Simulation summary

When a 5-layer stack of MoS2 in AbA BcB CbC BcB CbC stacking (site letters run upward through the stack, cations lowercase and anions uppercase) is calculated with r²SCAN+rVV10, the interlayer distance between the facing atomic planes of layers 1 and 2 from the bottom is 3.095 Å, the interlayer distance between the facing atomic planes of layers 2 and 3 from the bottom is 3.107 Å, the interlayer distance between the facing atomic planes of layers 3 and 4 from the bottom is 3.108 Å and the interlayer distance between the facing atomic planes of layers 4 and 5 from the bottom is 3.116 Å.

When a 5-layer stack of WS2 in AbA BcB CbC BcB AbA stacking (site letters run upward through the stack, cations lowercase and anions uppercase) is calculated with r²SCAN+rVV10, the interlayer distance between the facing atomic planes of layers 1 and 2 from the bottom is 3.127 Å, the interlayer distance between the facing atomic planes of layers 2 and 3 from the bottom is 3.126 Å, the interlayer distance between the facing atomic planes of layers 3 and 4 from the bottom is 3.126 Å and the interlayer distance between the facing atomic planes of layers 4 and 5 from the bottom is 3.127 Å.

When a 4-layer stack of H-MoTe2 in AbA BaB AbA BaB stacking (site letters run upward through the stack, cations lowercase and anions uppercase) is calculated with LDA (remark: not checked against measurements), the interlayer distance between the facing atomic planes of layers 1 and 2 from the bottom is 3.285 Å, the interlayer distance between the facing atomic planes of layers 2 and 3 from the bottom is 3.297 Å and the interlayer distance between the facing atomic planes of layers 3 and 4 from the bottom is 3.285 Å.

When a 3-layer stack of BN in Ab Bc Cb stacking (site letters run upward through the stack, cations lowercase and anions uppercase) is calculated with LDA (remark: not checked against measurements), the interlayer distance between the facing atomic planes of layers 1 and 2 from the bottom is 3.229 Å and the interlayer distance between the facing atomic planes of layers 2 and 3 from the bottom is 3.254 Å.

We ran optB86b-vdW on a 5-layer stack of WSe2 in AbA BaB CbC BaB AbA stacking (site letters run upward through the stack, cations lowercase and anions uppercase) (remark: not checked against measurements) and found that its interlayer distance between the facing atomic planes of layers 1 and 2 from the bottom is 3.187 Å, its interlayer distance between the facing atomic planes of layers 2 and 3 from the bottom is 3.199 Å, its interlayer distance between the facing atomic planes of layers 3 and 4 from the bottom is 3.199 Å and its interlayer distance between the facing atomic planes of layers 4 and 5 from the bottom is 3.187 Å.

When a 3-layer stack of GaS in AbbA BaaB AbbA stacking (site letters run upward through the stack, cations lowercase and anions uppercase) is calculated with optB86b-vdW (remark: not checked against measurements), the interlayer distance between the facing atomic planes of layers 1 and 2 from the bottom is 3.146 Å and the interlayer distance between the facing atomic planes of layers 2 and 3 from the bottom is 3.146 Å.

We ran r²SCAN+rVV10 on 1L-WSe2/1L-MoSe2/1L-WSe2 (AbA CaC AcA from the bottom) (stacking listed bottom to top, anions in uppercase, layers strained to a common in-plane lattice constant) (remark: not checked against measurements) and found that its interlayer distance between the facing atomic planes of layers 1 and 2 from the bottom is 3.271 Å and its interlayer distance between the facing atomic planes of layers 2 and 3 from the bottom is 3.261 Å.